Simulation summary

Formula & Case & Method & Remark & Adsorption energy (negative if bound) [eV] \\
\hline
HfCl$_{4}$ on the (0001) face of low-quartz SiO$_{2}$ bearing 9.7 geminal silanol groups per nm² & coverage 0.70 per nm², intact & r2SCAN+rVV10 & this method missed its lab check & -1.20 \\